DFT results

PBEsol+DMFT predicts that BaPdO3 [P6_3mc] has a largest lasting magnetic moment of any d shell in the paramagnetic regime of 0.039 μB and a highest instantaneous on-site magnetic moment of the d electrons of 1.109 μB. PBEsol+DMFT predicts that FeGeF6 [R-3] has a largest lasting magnetic moment of any d shell in the paramagnetic regime of 3.923 μB and a highest instantaneous on-site magnetic moment of the d electrons of 3.933 μB. PBEsol+DMFT gives Hf3VP4 [P3m1] (on the lattice of Hf3TiP4) a largest lasting magnetic moment of any d shell in the paramagnetic regime of 1.145 μB, a highest instantaneous on-site magnetic moment of the d electrons of 2.164 μB and a quasiparticle mass enhancement of 1.889. PBEsol+DMFT predicts that Re2CoAl3 [P4/mmm] has a largest lasting magnetic moment of any d shell in the paramagnetic regime of 0.170 μB, a highest instantaneous on-site magnetic moment of the d electrons of 1.350 μB and a quasiparticle mass enhancement of 1.094. PBEsol+DMFT gives MoGaO3 [P2_1/m] (remark: not the ground state) a largest lasting magnetic moment of any d shell in the paramagnetic regime of 2.773 μB and a highest instantaneous on-site magnetic moment of the d electrons of 2.934 μB. PBEsol+DMFT gives L21 HfCo2Ga (-2% [111] uniaxial strain) a largest lasting magnetic moment of any d shell in the paramagnetic regime of 0.396 μB, a highest instantaneous on-site magnetic moment of the d electrons of 1.430 μB and a quasiparticle mass enhancement of 1.779. PBEsol+DMFT gives MnCo3Ga4 [P4/mmm] (uniaxially strained by +3% along [001], zero transverse strain) a largest lasting magnetic moment of any d shell in the paramagnetic regime of 2.901 μB and a highest instantaneous on-site magnetic moment of the d electrons of 3.225 μB. PBEsol+DMFT gives Hf6Nb2MoIn3 [Cmmm] a largest lasting magnetic moment of any d shell in the paramagnetic regime of 0.157 μB, a highest instantaneous on-site magnetic moment of the d electrons of 1.719 μB and a quasiparticle mass enhancement of 1.047. PBEsol+DMFT gives NaNiO2 [P2_1/c] a largest lasting magnetic moment of any d shell in the paramagnetic regime of 0.998 μB, a highest instantaneous on-site magnetic moment of the d electrons of 1.369 μB and a quasiparticle mass enhancement of 3.802. PBEsol+DMFT gives CuF3 [C2/m] (-1.6% biaxial strain in the (001) plane) a largest lasting magnetic moment of any d shell in the paramagnetic regime of 1.792 μB and a highest instantaneous on-site magnetic moment of the d electrons of 1.840 μB. PBEsol+DMFT predicts that hexagonal TiB2 (-2.25% [11-20] uniaxial strain) has a largest lasting magnetic moment of any d shell in the paramagnetic regime of 0.000 μB, a highest instantaneous on-site magnetic moment of the d electrons of 1.552 μB and a quasiparticle mass enhancement of 1.085. PBEsol+DMFT predicts that BaMn2Ge2 [I4/mmm] has a largest lasting magnetic moment of any d shell in the paramagnetic regime of 2.486 μB and a highest instantaneous on-site magnetic moment of the d electrons of 2.962 μB. PBEsol+DMFT predicts that Ti2C [P-3m1] has a largest lasting magnetic moment of any d shell in the paramagnetic regime of 0.101 μB, a highest instantaneous on-site magnetic moment of the d electrons of 1.561 μB and a quasiparticle mass enhancement of 1.130. PBEsol+DMFT predicts that Y3TiN4 [Cmmm] (same cell size and shape as Y3ZrN4) has a largest lasting magnetic moment of any d shell in the paramagnetic regime of 0.104 μB, a highest instantaneous on-site magnetic moment of the d electrons of 1.361 μB and a quasiparticle mass enhancement of 1.141. PBEsol+DMFT predicts that LuCoC2 [Amm2] has a largest lasting magnetic moment of any d shell in the paramagnetic regime of 0.123 μB, a highest instantaneous on-site magnetic moment of the d electrons of 1.420 μB and a quasiparticle mass enhancement of 1.264. PBEsol+DMFT predicts that MoPt2Se4Te2 [P-3m1] has a largest lasting magnetic moment of any d shell in the paramagnetic regime of 2.327 μB and a highest instantaneous on-site magnetic moment of the d electrons of 2.739 μB. PBEsol+DMFT predicts that wurtz-stannite MnCu2SiS4 has a largest lasting magnetic moment of any d shell in the paramagnetic regime of 4.791 μB and a highest instantaneous on-site magnetic moment of the d electrons of 4.813 μB. PBEsol+DMFT gives NbMoNiAl [F-43m] a largest lasting magnetic moment of any d shell in the paramagnetic regime of 0.087 μB, a highest instantaneous on-site magnetic moment of the d electrons of 1.692 μB and a quasiparticle mass enhancement of 1.196. PBEsol+DMFT predicts that Zr2Ni2GaSb [I-42d] has a largest lasting magnetic moment of any d shell in the paramagnetic regime of 0.000 μB and a highest instantaneous on-site magnetic moment of the d electrons of 1.007 μB. PBEsol+DMFT gives MoCu2 [I4/mmm] a largest lasting magnetic moment of any d shell in the paramagnetic regime of 0.151 μB, a highest instantaneous on-site magnetic moment of the d electrons of 1.776 μB and a quasiparticle mass enhancement of 1.097. PBEsol+DMFT gives Ru2CuAl [Pmmm] a largest lasting magnetic moment of any d shell in the paramagnetic regime of 0.294 μB, a highest instantaneous on-site magnetic moment of the d electrons of 1.515 μB and a quasiparticle mass enhancement of 1.316. PBEsol+DMFT predicts that Sr2Ni3P4 [P-4m2] has a largest lasting magnetic moment of any d shell in the paramagnetic regime of 0.094 μB, a highest instantaneous on-site magnetic moment of the d electrons of 0.993 μB and a quasiparticle mass enhancement of 1.254. PBEsol+DMFT gives BaSrCuO2Se [I4/mmm] (+1.5% biaxial strain in the (001) plane) a largest lasting magnetic moment of any d shell in the paramagnetic regime of 0.012 μB, a highest instantaneous on-site magnetic moment of the d electrons of 0.305 μB and a quasiparticle mass enhancement of 1.001. PBEsol+DMFT predicts that CaMn2Sb2 [P2_1/m] (same cell size and shape as CaMn2Bi2) has a largest lasting magnetic moment of any d shell in the paramagnetic regime of 3.627 μB and a highest instantaneous on-site magnetic moment of the d electrons of 3.758 μB.